{"compound": "Ti3Cr5", "space_group": "Im-3m", "method": "LDA", "DOS near E_F (about ±0.4 eV) [states/eV per atom]": 1.480}
{"compound": "K2NbRuO6", "space_group": "Fm-3m, #225", "system": "neutral missing potassium atom (VK), 30-atom supercell", "method": "GGA-PBEsol", "DOS near E_F (about ±0.4 eV) [states/eV per atom]": 0.445}
{"compound": "Ba2Pt3AuGa4", "space_group": "P-4m2, #115", "system": "neutral missing platinum atom (VPt) (5-fold site), 30-atom supercell", "method": "GGA-PBEsol", "DOS near E_F (about ±0.4 eV) [states/eV per atom]": 0.536}
{"compound": "La8Si7Ge", "space_group": "Cm", "method": "HSE", "DOS near E_F (about ±0.4 eV) [states/eV per atom]": 0.628, "alloy formation enthalpy from the Cmcm parent compounds LaGe and LaSi [meV/atom]": 2.249}
{"compound": "L12 Ni3Ge", "system": "manganese on the germanium site (MnGe), site fraction 1/8", "method": "r2SCAN+rVV10", "DOS near E_F (about ±0.4 eV) [states/eV per atom]": 0.593, "spin polarization near the Fermi level [%]": -25.17, "net magnetic moment of the simulation cell (spin only) [μ_B]": 8.527, "largest on-site spin moment [μ_B]": 3.754}
{"compound": "Co2AgCu2", "space_group": "P3m1, #156", "system": "zinc on the cobalt site (ZnCo) (site 4 of 4), x_Zn = 25%", "method": "vdW-DF-cx", "DOS near E_F (about ±0.4 eV) [states/eV per atom]": 0.601, "spin polarization near the Fermi level [%]": -36.50, "net magnetic moment of the simulation cell (spin only) [μ_B]": 4.575, "largest on-site spin moment [μ_B]": 1.548}
{"compound": "rutile IrO2", "system": "ruthenium on the iridium site (RuIr), site fraction 1/8", "method": "TPSS", "DOS near E_F (about ±0.4 eV) [states/eV per atom]": 0.478}
{"compound": "Si3C", "space_group": "P-6m2, #187", "system": "phosphorus on the carbon site (PC), site fraction 1/8", "method": "LDA", "DOS near E_F (about ±0.4 eV) [states/eV per atom]": 0.166}
{"compound": "USiSe", "space_group": "I4/mmm, #139", "method": "AM05+SOC", "DOS near E_F (about ±0.4 eV) [states/eV per atom]": 1.479, "largest on-site spin moment [μ_B]": 1.042, "largest orbital moment magnitude on any atom [μ_B]": 1.508}
{"compound": "Ca8As5S", "space_group": "I-4, #82", "system": "antimony on the arsenic site (SbAs) (site 2 of 2), site fraction 1/10", "method": "SOGGA11", "DOS near E_F (about ±0.4 eV) [states/eV per atom]": 0.467}
{"compound": "VIr6Rh", "space_group": "P4/mmm, #123", "system": "niobium on the vanadium site (Nb_V), site fraction 1/4", "method": "r²SCAN", "DOS near E_F (about ±0.4 eV) [states/eV per atom]": 0.885}
{"compound": "MgLaCuZn", "space_group": "F-43m, #216", "method": "N12", "DOS near E_F (about ±0.4 eV) [states/eV per atom]": 0.606}
{"compound": "NbSe5", "system": "bromine on the selenium site (BrSe) (next to 1 Nb and 2 Se) in a sheet, site fraction 1/30", "method": "HSE", "DOS near E_F (about ±0.4 eV) [states/eV per atom]": 0.165}
{"compound": "V2Te3", "system": "bismuth on the tellurium site (Bi_Te) (site 1 of 3) in a sheet, x_Bi = 16.7%", "method": "WC", "DOS near E_F (about ±0.4 eV) [states/eV per atom]": 0.654}
{"compound": "V8N", "space_group": "P42/mnm, #136", "method": "GGA-PBEsol", "DOS near E_F (about ±0.4 eV) [states/eV per atom]": 1.029, "Hill-averaged shear modulus G_H [GPa]": 71.02, "E_Hill [GPa]": 192.2, "second-order elastic constant C11 [GPa]": 309.6, "second-order elastic constant C12 [GPa]": 187.1, "second-order elastic constant C13 [GPa]": 154.1}
{"compound": "Sc10TaGe5", "space_group": "Amm2, #38", "system": "middle dopant pair", "method": "HSE", "DOS near E_F (about ±0.4 eV) [states/eV per atom]": 0.531}